Calculated properties

Formula  Symmetry  System  Theory  Result
ordered AlSb0.5As0.5  R3m, No. 160  ε_biax = -2.4% in the (0001) plane, all other strains zero  DFT-PBE  mean distance to the nearest neighbour 2.508 Å; shortest distance from Al to its first shell of neighbours 2.465 Å; longest distance from Al to its first shell of neighbours 2.661 Å
ScSr2TaO6  Pmm2  +1.5% uniaxial strain along [100], other dimensions held  DFT-PBE  mean distance to the nearest neighbour 2.142 Å; shortest distance from Ta to its first shell of neighbours 1.957 Å
NiInSn  Cm, No. 8  in the AuInSn lattice  DFT (LDA)  mean distance to the nearest neighbour 2.795 Å; mean distance from the Ni site to its 8 nearest neighbours 2.837 Å
B2NAs  Pmm2, No. 25  in the B2NP lattice  PBE+D3(BJ)  mean distance to the nearest neighbour 1.542 Å; mean distance from the As site to its 3 nearest neighbours 1.845 Å
Al3FeCo2Ni2  I4mm  +1.6% uniaxial strain along [100], other dimensions held  DFT-PBEsol  mean distance to the nearest neighbour 2.440 Å; shortest distance from Co to its first shell of neighbours 2.415 Å; longest distance from Co to its first shell of neighbours 2.885 Å
Ba3O2Se  I4/mmm, No. 139  in the Ba3O2S lattice  DFT-PBEsol  mean distance to the nearest neighbour 2.701 Å; mean distance from the Se site to its 6 nearest neighbours 3.017 Å
SrGeCO  P3m1  on the lattice of SrSnCO  DFT-PBEsol  mean distance to the nearest neighbour 2.098 Å; mean distance from the Ge site to its 4 nearest neighbours 2.136 Å
TiWN  P31m, No. 157  ε_biax = +2.4% in the (0001) plane, all other strains zero  DFT-PBE  mean distance to the nearest neighbour 2.112 Å; shortest distance from W to its first shell of neighbours 2.097 Å; longest distance from W to its first shell of neighbours 2.141 Å
MoVSSe3  P3m1, No. 156  ε_biax = +2% in the (0001) plane, all other strains zero  PBE+D3(BJ)  mean distance to the nearest neighbour 2.474 Å; shortest distance from V to its first shell of neighbours 2.363 Å; longest distance from V to its first shell of neighbours 2.514 Å
BaCuF4  Cmc2_1, No. 36  -3% [001] uniaxial strain, lateral dimensions fixed  DFT-PBEsol  mean distance to the nearest neighbour 2.073 Å; shortest distance from Cu to its first shell of neighbours 1.914 Å; longest distance from Cu to its first shell of neighbours 2.161 Å
Hf2GeTiO8  C222, No. 21  in the Hf2ZrTiO8 lattice  DFT-PBEsol  mean distance to the nearest neighbour 1.989 Å; mean distance from the Ge site to its 6 nearest neighbours 1.977 Å
Nb6As5P  C2  +3% biaxial strain in the (001) plane, other dimensions held  DFT-PBEsol  mean distance to the nearest neighbour 2.597 Å; shortest distance from As to its first shell of neighbours 2.602 Å; longest distance from As to its first shell of neighbours 2.704 Å
Mg2PtAg  P4/mmm  +3.6% shear strain between [100] and [001]  DFT-PBEsol  mean distance to the nearest neighbour 2.725 Å; shortest distance from Mg to its first shell of neighbours 2.689 Å; longest distance from Mg to its first shell of neighbours 3.274 Å
TlInN2  Cm, No. 8  sheared by +3% between the [001] and [010] axes  DFT-PBEsol  mean distance to the nearest neighbour 2.172 Å; shortest distance from N to its first shell of neighbours 2.148 Å; longest distance from N to its first shell of neighbours 2.245 Å
Ti3Ru2Al3  Pmm2, No. 25  +1.6% [100] uniaxial strain, lateral dimensions fixed  DFT-PBE  mean distance to the nearest neighbour 2.638 Å; shortest distance from Al to its first shell of neighbours 2.561 Å; longest distance from Al to its first shell of neighbours 3.227 Å
Ga5AlN6  P31m, No. 157  ε_biax = +1.5% in the (0001) plane, all other strains zero  DFT-PBE  mean distance to the nearest neighbour 1.959 Å; shortest distance from N to its first shell of neighbours 1.920 Å; longest distance from N to its first shell of neighbours 1.998 Å
GdAuIn  P-62m, No. 189  sheared by +1.5% between the [11-20] and [0001] axes  DFT-PBE  mean distance to the nearest neighbour 2.954 Å; shortest distance from Au to its first shell of neighbours 2.847 Å; longest distance from Au to its first shell of neighbours 3.166 Å
Rb5PF2  P4/mmm  on the lattice of Rb5PH2  PBE+D3(BJ)  mean distance to the nearest neighbour 2.871 Å; mean distance from the F site to its 5 nearest neighbours 2.790 Å
Sr2PbTi3O9  P4/mmm, No. 123  ε_biax = +1% in the (001) plane, all other strains zero  DFT-r2SCAN  mean distance to the nearest neighbour 2.130 Å; shortest distance from Ti to its first shell of neighbours 1.953 Å; longest distance from Ti to its first shell of neighbours 1.980 Å
rubidium niobate  Pm, No. 6  in the KNbO3 lattice  DFT-PBEsol  mean distance to the nearest neighbour 2.084 Å; mean distance from the Rb site to its 12 nearest neighbours 2.831 Å
GaAl2As3  P3m1  on the lattice of GaAl2P3  DFT-PBE  mean distance to the nearest neighbour 2.383 Å; mean distance from the As site to its 4 nearest neighbours 2.384 Å
MoRu  P-6m2, No. 187  ε_biax = +1.6% in the (0001) plane, all other strains zero  DFT-PBEsol  mean distance to the nearest neighbour 2.725 Å; shortest distance from Mo to its first shell of neighbours 2.725 Å; longest distance from Mo to its first shell of neighbours 2.783 Å
Na3TiF8  Cmcm  on the lattice of Na3ZrF8  DFT-PBE  mean distance to the nearest neighbour 2.034 Å; mean distance from the Ti site to its 6 nearest neighbours 1.903 Å
TaWMo2  P2/m, No. 10  ε_biax = +2% in the (001) plane, all other strains zero  DFT-PBE  mean distance to the nearest neighbour 2.782 Å; shortest distance from W to its first shell of neighbours 2.785 Å; longest distance from W to its first shell of neighbours 2.842 Å